First-principles data

Formula; Space group; Theory; Density of states within about 0.2 eV of the Fermi level [states/eV per atom]; Spin polarisation near the Fermi level [%]; Largest spin moment on one atom [μB]
Pd3Co3Sn2; R-3m; PBE; 0.993; -58.55; 1.705